NiSi(010) (clean surface, Pnma indexing, b = shortest axis), surface Si atom (bonded to 2 Ni and 2 Si, and to O of the adsorbate; 0.4 Å above the adsorbate-free surface's top heavy atom) beside intact adsorbed NO, coverage 0.89 per nm²
functional: r2SCAN ΔSCF on r2SCAN+rVV10 geometries
remark: its lab check passed, but had no case like this; the thin slab distorts; the surface is metastable, as it has a lower form; at best metastable, as a reacted form is lower
Si 2p3/2 BE (vs. E_F, one-point calibration to experiment): 99.83 eV
silicon 2p3/2 core-electron binding energy shift (ΔCEBE) from the same level in the substrate: 0.26 eV
Si 2p3/2 CLS in the initial-state approximation, relative to the substrate peak: 0.22 eV
final-state contribution to the Si 2p3/2 core-level shift relative to the substrate peak: 0.04 eV

8-formula-unit SrTiO3 perovskite supercell with 4 Sn substituted for Ti, one quasi-random cell, stress-free, space group Cc, pseudocubic axes a ≤ b ≤ c
functional: PBEsol
remark: not checked against measurements; its symmetry isn't settled
length of lattice vector a: 3.956 Å
lattice constant b: 3.977 Å
c-axis lattice constant: 3.977 Å
unit-cell volume per formula unit (V/Z): 62.57 Å³
mean metal–anion–metal bridging angle between octahedra: 163.3 deg
maximum angular distortion of the unit cell from 90°: 0.3 deg

rupture of the silicon–oxygen bond of the low-k organosilicate model compound Si(CH3)2(OH)-OH by the HF2⁻ anion in an aqueous medium, 3 further explicit waters, etchant at 1 mol/L, associative path
functional: DLPNO-CCSD(T)/CBS//B3LYP-D4 plus ωB97M-V/SMD solvation
remark: this method missed its lab check
ΔG_RC relative to isolated reactants (T = 25 °C): 18.3 kJ mol⁻¹
activation free energy ΔG‡ from the isolated reactants to TS1 at 25 °C (H transfer with formation of the Si-F bond): 65.4 kJ mol⁻¹
free energy ΔG of the reaction intermediate referenced to infinitely separated reactants (adduct, 25 °C): 48.4 kJ mol⁻¹
Gibbs free energy of TS2 (Si–O bond cleavage) relative to the separated reactants at 25 °C: 50.2 kJ mol⁻¹
ΔG(separated reactants → product complex) at 25 °C: 7.1 kJ mol⁻¹

isolated Ru adatom on W(110) whose top layer contains Pd at a fraction of 1/4
functional: transition-state theory on r2SCAN+rVV10
remark: not checked against measurements; a lower route may have been missed; a lower site may have been missed; the added element's arrangement is assumed; the prefactor is assumed, and may be tenfold off
site-exchange rate per path with a top-layer atom, 25 °C: 3.7e-14 s⁻¹
site-exchange rate per path with a top-layer atom, 100 °C: 5.7e-09 s⁻¹
site-exchange rate per path with a top-layer atom, 250 °C: 0.0046 s⁻¹
site-exchange rate per path with a top-layer atom, 400 °C: 8.6 s⁻¹